DFT results

bare Pt(111) substrate, ordered monolayer of the carboxylic acid C8H8O2 (R-COOH → RCOO* + ½ H2, R = benzyl), surface density 5 molecules per nm², 2 in each cell | BEEF-vdW on rev-vdW-DF2 geometries (remark: this kind of calculation missed its lab check; such changes were mostly too negative) | ΔWF upon coating: -1.77 eV
bare θ-TaN(0001), ending in Ta, ordered monolayer of the thiol C18H38S (R-SH → RS* + ½ H2, R = octadecyl), surface density 4.48 molecules per nm², 1 in each cell | rev-vdW-DF2 (remark: this kind of calculation missed its lab check; such changes were mostly too negative) | ΔWF upon coating: -1.96 eV
bare Al(111), ordered monolayer of the phosphonic acid C12H27O3P (R-PO(OH)2 → RPO3H* + ½ H2, R = dodecyl), 3.63 molecules per nm², 1 per cell | optB88-vdW on rev-vdW-DF2 geometries (remark: this kind of calculation missed its lab check; such changes were mostly too negative; noisy by about 0.05 eV; a thicker slab binds a little more weakly) | ΔWF upon coating: -1.66 eV
adsorbate-free monoclinic HfO2(001) surface, ordered monolayer of the sulfonic acid C10H5F17O3S (R-SO3H → RSO3* + H*, R = 1H,1H,2H,2H-perfluorodecyl, H* on a surface anion), surface density 3.79 molecules per nm², 1 in each cell | optB88-vdW on rev-vdW-DF2 geometries (remark: this kind of calculation missed its lab check; such changes were mostly too negative; the surface may rebuild to a lower form) | coating-induced work function change Δφ from the vacuum level shift under flat-band conditions: 0.26 eV
hydroxylated monoclinic ZrO2(-111) surface carrying 4.5 bridging OH per nm², ordered monolayer of the silanetriol C12H28O3Si (O-H* + R-Si(OH)3 → O-Si(OH)2R* + H2O, R = dodecyl), surface density 4.51 molecules per nm², 2 in each cell | r2SCAN+rVV10 on rev-vdW-DF2 geometries (remark: this kind of calculation missed its lab check; such changes were mostly too negative; the silanes aren't cross-linked; includes a rearrangement of the surface) | coating-induced work function change Δφ from the vacuum level shift under flat-band conditions: 0.86 eV
bare β-Ga2O3(010), ordered monolayer of the alcohol C8H18O (R-OH → RO* + H*, R = octyl, H* on a surface anion), surface density 2.91 molecules per nm², 2 in each cell | rev-vdW-DF2 (remark: this kind of calculation missed its lab check; such changes were mostly too negative; includes a rearrangement of the surface) | coating-induced work function change Δφ from the vacuum level shift under flat-band conditions: -0.09 eV
bare Ru(0001), ordered monolayer of the thiol C6H5F9S (R-SH → RS* + ½ H2, R = 1H,1H,2H,2H-perfluorohexyl), 2.65 molecules per nm², 1 per cell | optB88-vdW on rev-vdW-DF2 geometries (remark: this kind of calculation missed its lab check; such changes were mostly too negative; noisy by about 0.05 eV) | ΔWF upon coating: -0.28 eV
bare TiN(100), ordered monolayer of the carboxylic acid C12H22O2 (R-COOH → RCOO* + ½ H2, R = undec-10-enyl), 3.2 molecules per nm², 2 per cell | BEEF-vdW on rev-vdW-DF2 geometries (remark: this kind of calculation missed its lab check; such changes were mostly too negative) | ΔWF upon coating: 0.40 eV